* Si(100)-(2×1), with one F on each dimer atom, etch step (*Si)GeF3 + HF(g) → *SiH + GeF4(g) (HF breaking the last Ge-Si back bond; once the site has reacted with 2 F2; Ge in place of the reacting Si atom), 1.18 nm² cell: ωB97M-V//r2SCAN+rVV10 (remark: not checked against measurements) E_ads before reaction (negative = bound) -0.37 eV, energy of reaction between the separated reactants and the separated products 0.14 eV, reaction energy to the adsorbed products, referenced to the separated reactants, excluding desorption -0.37 eV, desorption energy of the gaseous reaction product 0.50 eV
* amorphous In-Ga-Zn-O (In:Ga:Zn = 2:3:1), O atom (bonded to 2 Ga and 1 Zn; 2.98 Å from the defect) at interstitial H (charge -1; as H on metal; nearest metals Zn at 1.6 Å, Ga at 2.6 Å, Ga at 2.7 Å, Ga at 3.1 Å and Ga at 3.1 Å): DFT (r2SCAN) (remark: not checked against measurements; a learned potential made the glass; usually not the lowest form at this charge; without the cell's charged background, about 0.2 eV higher per unit of positive charge; with the core hole its sign may differ) O 1s BE shift (initial state only) vs. mean O BE of the defect-free film -0.61 eV, O 1s binding energy shift in the initial-state approximation, relative to the same atom without the defect -0.09 eV
* gas-phase dissociative electron attachment e⁻ + GaMe(hfac) → GaMe + hfac⁻, hfac: hexafluoroacetylacetonato: ωB97M-V//ωB97X-D3(BJ) (remark: not checked against measurements) thermochemical threshold at 0 K -0.76 eV
* the aqueous equilibrium [RuF4(H2O)2]⁻ ⇌ [RuF4(OH)(H2O)]²⁻ + H⁺: PBE0-D3(BJ)/SMD//B3LYP-D4 with 12 explicit outer waters (remark: the same calculation in ωB97M-V/SMD missed its lab check; the method's mean absolute error on like measurements is 2.2 log units) pKa value at 25 °C 7.2
* gas-phase silylation reaction RhCl(CO)₂ + SiH₂Cl₂ → Rh(SiHCl₂)(CO)₂ + HCl: PW6B95-D3(BJ)//ωB97X-D3(BJ) (remark: not checked against measurements) ΔHr(T = 298 K) 6.8 kJ mol⁻¹
* Si-doped InGaZnO₄ (R3m, 25% of Zn sites substituted, 3.1×10²¹ cm⁻³), Ga and Zn occupying separate layers, ordered neutral dopants, lattice vectors from the r2SCAN-relaxed undoped crystal: DFT (r2SCAN) (remark: not checked against measurements) average linear lattice strain if the cell were allowed to relax 0.449 %, relative change in lattice parameter c on relaxing the cell 0.309 %, relative change in lattice parameter perpendicular to c at zero stress 0.519 %, fractional lattice constant change divided by dopant number density 1.46 Å³, theoretical Eg(strained) − Eg(unstrained) for the dopant-induced lattice strain alone -0.048 eV
* amorphous In-Ga-Zn-O (In:Ga:Zn = 5:1:6), O atom (neighbours Zn at 1.98 Å (which has 4 O), In at 2.07 Å (4 O), Zn at 2.09 Å (4 O), Zn at 2.13 Å (4 O); 2.54 Å from the defect) at an O vacancy (charge +2; the missing O was bonded to 2 In and 2 Zn; nearest metals In at 2.5 Å, Zn at 2.6 Å, Zn at 2.6 Å, Zn at 2.6 Å and In at 2.7 Å): LAK with a full core hole on r2SCAN geometries (remark: such values missed their lab check; a learned potential made the glass) O K-edge NEXAFS onset shift referenced to the same atom without the defect -0.82 eV, E_centroid(with defect) − E_centroid(without defect) for the same atom's O K-edge absorption -0.23 eV
* the reaction AlCpCl2* → AlCpCl* + Cl* on Al/Rh-terminated RhAl(110): harmonic transition-state theory on optB88-vdW//rev-vdW-DF2 (remark: the same calculation in rev-vdW-DF2 missed its lab check on barriers) log10 of the forward rate coefficient in s⁻¹ at 200 °C 9.6, log10 of the forward rate coefficient in s⁻¹ at 300 °C 10.1, log10 of the forward rate coefficient in s⁻¹ at 400 °C 10.4, log10 of the reverse rate coefficient in s⁻¹ per surface site at 300 °C, for unit coverages of the reacting species 9.7, base-10 logarithm of the reactive sticking coefficient at 300 °C 0.0
* amorphous In-Ga-Zn-O (In:Ga:Zn = 1:3:6), O atom (bonded to 2 In and 2 Zn at 1.85 to 2.25 Å), pristine structure from quench run 2: r2SCAN with semicore states (remark: such values missed their lab check; a learned potential made the glass) ¹⁷O C_Q 1.74 MHz
* molybdenum cluster (n = 6) on a bare MgO(100) substrate, lowest-energy geometry found, no chemical reaction with the support: rev-vdW-DF2 (remark: the same calculation in r2SCAN+rVV10 missed its lab check) energy per atom to break the cluster up completely into isolated adatoms on the surface 3.52 eV, energy per atom relative to the bulk metal 2.64 eV, average energy per atom needed to remove all atoms of the cluster from the surface to vacuum as free atoms 4.12 eV, E_frag (4 + 2 atoms, fragments adsorbed) 4.31 eV, E_frag (3 + 3 atoms, fragments adsorbed) 5.61 eV
* an isolated pair of neutral Y and Hg atoms, lowest electronic state found, spin-unrestricted: scalar-relativistic PBE0 (remark: unlike r2SCAN's) 2M_S at R = 0.7 Å 1, 2M_S at R = 2.4 Å 1
* an N dangling bond (backed by two Si) near the interface of SiO2 on Si3N4, 4.9 Å into the amorphous Si3N4 from interface 1, total charge 0, reaction: N-H → bare N + H on a nearby anion: HSE06 + transition-state theory with a kT/h prefactor (remark: one path at one site in one model; not checked against measurements) log10 of the ZPE-corrected forward rate constant in s⁻¹ at 125 °C -11.9, log10 of the ZPE-corrected forward rate constant in s⁻¹ at 400 °C -1.5, log10 of the ZPE-corrected reverse rate constant in s⁻¹ at 125 °C 10.0, log10 of the ZPE-corrected reverse rate constant in s⁻¹ at 400 °C 11.4
* t-phase (P42/nmc) Hf₀.₂₅Zr₀.₇₅O₂ with an uncompensated O-vacancy concentration of 6.25% of O sites, fully relaxed Zr₂₄Hf₈O₆₀ supercell, one special quasi-random structure: DFT (LDA) (remark: not checked against measurements) shortest lattice parameter of the pseudocubic cell 5.012 Å, second-longest pseudocubic lattice parameter 5.022 Å, maximum pseudocubic lattice parameter 5.088 Å
* monoclinic ZrO2 in P21/c, Cu on Zr's site, in its lowest form at each charge: hybrid DFT (HSE06) (remark: the spin is unsure; not checked against measurements) (2-/1-) charge transition level above the VBM 1.43 eV, pressure dependence of the (-1/-2) level above EV, d(ET − EV)/dP 17 meV/GPa, d(EC − ET)/dp, -1/-2 level -20 meV/GPa
* Ge-substituted Pbca ZrO₂ (antipolar orthorhombic), Ge/(all cations) = 6.25%, lattice-matched to the polar phase's (001) plane under -3% biaxial strain, own minimum-energy orientation, cation disorder from a single Zr₃₀Ge₂O₆₄ SQS: r2SCAN+rVV10 (remark: not checked against measurements) shortest lattice parameter of the pseudocubic cell 4.891 Å, second-longest pseudocubic lattice parameter 5.137 Å, maximum pseudocubic lattice parameter 5.261 Å
* amorphous In-Ga-Zn-O (In:Ga:Zn = 1:1:4), O atom (neighbours Zn at 1.91 Å (which has 4 O), Zn at 1.99 Å (4 O), Zn at 2.06 Å (4 O), In at 2.17 Å (6 O)), quenched sample no. 2, free of defects, convolved with a 1 eV broadening function, energies calibrated on the observed peak of ZnO: LAK with a full core hole on r2SCAN geometries (remark: such values missed their lab check; a learned potential made the glass) O K-edge absorption onset at a cross section of 0.25 Mb 532.27 eV, O K-edge XAS centroid (528–548 eV) 538.45 eV, 1st peak energy in O K-XANES (of 2 peaks) 534.4 eV, position of the 2nd of 2 oxygen K-edge absorption peaks 543.0 eV
* As1 Nb1 in I4₁md, no. 109, isolated 1.18 nm thick (001) slab, non-symmetric slab, 8 layers of atoms, niobium-terminated upper face decorated with ordered hydrogen adatoms at an areal density of 8.3 nm⁻²: DFT (r2SCAN) (remark: magnetic here, unlike the bulk, perhaps spuriously) H height above the topmost atom of the film 1.14 Å, shortest H–Nb adsorbate–substrate distance 2.08 Å
* Si-substituted Pbca HfO₂ (antipolar orthorhombic), Si/(all cations) = 6.25%, lattice-matched to the polar phase's (001) plane under +2% biaxial strain, own minimum-energy orientation, cation disorder from a single Hf₃₀Si₂O₆₄ SQS: HSE06 on r2SCAN+rVV10 geometries (remark: not checked against measurements) E − E(monoclinic film) 123.9 meV per formula unit
* gas-phase dissociative ionization e⁻ + RuEt(CO) → RuEt + CO⁺ + 2 e⁻: ωB97M-V//ωB97X-D3(BJ) (remark: not checked against measurements; a species has a lower, rearranged form) thermochemical threshold at 0 K 16.39 eV
* atomic N adsorbed on bare cubic TaN(100), distorted, 0.65/nm² coverage: rev-vdW-DF2 (remark: the same calculation in r2SCAN+rVV10 missed its lab check; the thin slab distorts; the surface is metastable, as it has a lower form; a bond of the surface opens) adsorption energy, defined as E(adsorbate/surface) − E(surface) − E(free adsorbate) -5.15 eV, E_ads (vs. ½ N₂) 0.01 eV
* wurtzite-structure AlN containing 16.7 at.% calcium and 16.7 at.% hafnium relative to total cations, (0001) layer biaxially strained by +2%, one Al₃₂Ca₈Hf₈N₄₈ quasirandom cell, no configurational averaging: r2SCAN+rVV10 (remark: not checked against measurements) basal-plane static dielectric constant at fixed strain 10.00, κ33 (static, fixed strain) 13.11
* nitrogen substituting for oxygen in amorphous indium gallium zinc oxide (In:Ga:Zn = 1:4:1), on a threefold-coordinated O site with Ga (1.81, 1.91 Å) and In (2.12 Å) neighbors in the pristine host: DD-PBE0 (remark: a learned potential made the glass; not checked against measurements, and a related check on crystals missed; one site in one model) (1-/1+) charge transition level below the CBM 1.55 eV, (1-/1+) charge transition level above the VBM 2.36 eV
* amorphous In-Ga-Zn-O (In:Ga:Zn = 4:1:1), O atom (bonded to 3 In; 3.02 Å from the defect) at interstitial H (charge -1; as a hydroxyl; nearest metals In at 2.4 Å, Zn at 2.5 Å, In at 2.5 Å, In at 2.8 Å and In at 2.9 Å): DFT (r2SCAN) (remark: not checked against measurements; a learned potential made the glass; metals trap two of the electrons, and in HSE06 such forms are almost never as stable as charge +1; includes a lasting rearrangement of the glass; without the cell's charged background, about 0.2 eV higher per unit of positive charge; with the core hole its sign may differ) O 1s BE shift (initial state only) vs. mean O BE of the defect-free film -0.11 eV, O 1s binding energy shift in the initial-state approximation, relative to the same atom without the defect 0.06 eV
* Co at the Mo/TiN coincidence phase boundary, (110) plane of Mo against the Ti-terminated (111) plane of TiN, one solute per 0.98 nm² of interface, lattice-matched at 14:13 surface cells with a 0.8° twist, mismatch strain of 0.2% and -2.7% taken up by TiN: RPBE (remark: the same calculation in r2SCAN missed its lab check; an idealized interface, with no sites tried inside the TiN) change in Griffith work of interfacial separation per solute atom (Rice-Wang, negative if embrittling), solute on the TiN fracture surface 0.03 eV